First-principles data

Bi₂SeSI₂ (space group Pm) | r2SCAN shifted to the HSE06 gap + spin-orbit coupling | n(589 nm) at 33° from c 3.38 | index of refraction at 30° to the a-axis for a wavelength of 589 nm 3.53 | RI at 589 nm (along b) 3.72
NbI3 (space group C2/m) | r2SCAN+rVV10 shifted to the HSE06 gap | n(589 nm) at 12° from c 4.04 | refractive index at 589 nm in a direction 30° from the b axis 2.29 | index of refraction at 32° to the a-axis for a wavelength of 589 nm 2.47